Simulation summary

Task: estimate the optB86b-vdW on r2SCAN geometries result for vacancy-mediated Si diffusion in Al3Ni2 (P-3m1, no. 164) (substitutional on the Al site, paired with V_Al) (remark: not checked against measurements).
Answer: solute–vacancy binding energy (positive = attractive) 0.13 eV

Q: What does transition-state theory on ωB97M-V//r2SCAN+rVV10 with a CCSD(T) cluster correction give for the reaction SiCl3* + H* → SiCl2* + HCl(g) (elimination from an adsorbed fragment; the group's Cl leaves with the other site's H, and its Si atom bonds to that site) at the two atoms of one dimer (Ge-SiCl3 and Ge-H) on otherwise H-covered Ge(001)-2×1 (2.56 nm² cell) (remark: not checked against measurements)?
A: The common logarithm of the reaction rate constant over the barrier (s⁻¹) at T = 300 °C is -13.1, the common logarithm of the reaction rate constant over the barrier (s⁻¹) at T = 400 °C is -9.0 and the common logarithm of the reaction rate constant over the barrier (s⁻¹) at T = 500 °C is -6.0.

Task: estimate the r2SCAN+rVV10 result for the reaction HCl(g) → Cl(surface) + 1/2 H2(g) on initially bare CoSi2(111), ending in a Si-Co-Si trilayer, after adsorbing 3.6 Cl per nm² (1.10 nm² cell) (remark: not checked against measurements).
Answer: average ΔE of reaction over the coverage range from zero to the present coverage -1.28 eV

Task: estimate the HSE06 result for a Si vacancy with added 3 H near the interface of SiO2 on Si0.75Ge0.25(001) strained to Si (3.5 Å from interface 1 on the Si0.75Ge0.25 side) (remark: one site in one model; a nearby site is lower; a lower state of another sort isn't counted; includes a wider rearrangement of the stack; not checked against measurements).
Answer: binding energy (positive if bound) relative to 3 separate atoms of interstitial H 8.3 Å into the Si0.75Ge0.25 (Fermi level at the VBM of Si0.75Ge0.25) 5.53 eV and binding energy (positive if bound) relative to 3 separate atoms of interstitial H 8.3 Å into the Si0.75Ge0.25 (Fermi level at mid-gap of Si0.75Ge0.25) 6.86 eV